Crystal, Symmetry, Method, V/N [Å³/atom]
VAl, P-6m2, DFT-PBEsol, 14
Na2FeCoAs2, P-4m2, DFT-PBE, 18